First-principles data

Crystal; Symmetry; Case; Functional; Remark; Result
Sc2AsN; P4/mmm, No. 123; -; PET-OMat-S (machine-learned potential); -; wavenumber of the lowest-lying optical phonon at the Brillouin zone centre (negative if imaginary) -237.9 cm^-1
NbW2C2Si; Amm2, No. 38; -; PBEsol; -; wavenumber of the lowest-lying optical phonon at the Brillouin zone centre (negative if imaginary) 83.31 cm^-1
TiAl3-type Pd3Ta; -; +3% biaxial strain in the (001) plane, other dimensions held; CHGNet 0.3.0 (machine-learned potential); -; wavenumber of the lowest-lying optical phonon at the Brillouin zone centre (negative if imaginary) 14.70 cm^-1
Mg2Be2Se3Te; R3m, No. 160; +2% uniaxial strain along [1-100]; PBEsol; -; wavenumber of the lowest-lying optical phonon at the Brillouin zone centre (negative if imaginary) 21.57 cm^-1
intermetallic Ba2CdBi2; Cmc2_1, No. 36; -; PBEsol; -; wavenumber of the lowest-lying optical phonon at the Brillouin zone centre (negative if imaginary) 38.95 cm^-1
strontium magnesium bromide SrMgBr2; R-3m, No. 166; -; MACE-MPA-0 (machine-learned potential); -; wavenumber of the lowest-lying optical phonon at the Brillouin zone centre (negative if imaginary) -29.67 cm^-1
1T-titanium diselenide; -; -; rVV10; -; wavenumber of the lowest-lying optical phonon at the Brillouin zone centre (negative if imaginary) 132.1 cm^-1
Sn2Zn2As3Sb; C2, No. 5; -; PBEsol; -; wavenumber of the lowest-lying optical phonon at the Brillouin zone centre (negative if imaginary) 53.75 cm^-1
Ta5V; P4/mmm; -3% uniaxial strain along [110]; PET-OMat-S (machine-learned potential); -; wavenumber of the lowest-lying optical phonon at the Brillouin zone centre (negative if imaginary) 48.72 cm^-1
intermetallic CuAuAgIn; I-4m2, No. 119; -; r2SCAN; -; wavenumber of the lowest-lying optical phonon at the Brillouin zone centre (negative if imaginary) 88.58 cm^-1
intermetallic IrIn6; P4/mmm, No. 123; -1.5% biaxial strain in the (110) plane; PET-MAD-S 1.6 (machine-learned potential); -; wavenumber of the lowest-lying optical phonon at the Brillouin zone centre (negative if imaginary) 31.94 cm^-1
Rb2VCl3F; Immm; +2.4% uniaxial strain along [001]; CHGNet 0.3.0 (machine-learned potential); not the ground state; wavenumber of the lowest-lying optical phonon at the Brillouin zone centre (negative if imaginary) 19.99 cm^-1
K2ZnCl4; I4/mmm; on the lattice of Rb2ZnCl4; BEEF-vdW; -; wavenumber of the lowest-lying optical phonon at the Brillouin zone centre (negative if imaginary) -47.05 cm^-1
barium calcium oxide BaCa2O3; Immm, No. 71; -; rigid-ion Morse (force field); -; wavenumber of the lowest-lying optical phonon at the Brillouin zone centre (negative if imaginary) 108.0 cm^-1
yttrium germanide Y2Ge; R-3m, No. 166; -; rev-vdW-DF2; -; wavenumber of the lowest-lying optical phonon at the Brillouin zone centre (negative if imaginary) 130.0 cm^-1
Sr2SH2; I4/mmm, No. 139; -; PBEsol; -; "wavenumber of the lowest-lying optical phonon at the Brillouin zone centre (negative if imaginary) 95.62 cm^-1; relative permittivity εr (electronic contribution, averaged over directions) 4.848; directionally averaged long-wavelength refractive index 2.202; refractive index difference ne − no 0.032"